DFT results

crystal, symmetry, case, functional, remark, net spin on all the Hf atoms [electrons], net spin on all the N atoms [electrons], net spin on all the Nb atoms [electrons], net spin on all the O atoms [electrons]
monoclinic hafnium dioxide, P21/c, "nitrogen–niobium defect pair (N_O–Nb_Hf), q = +1, S = 1/2, 3-fold coordinated O site with a mean Hf–O distance of 2.08 Å, approximate C1 symmetry", HSE, this charge is never the stable one, 0.00, 0.83, -0.02, 0.19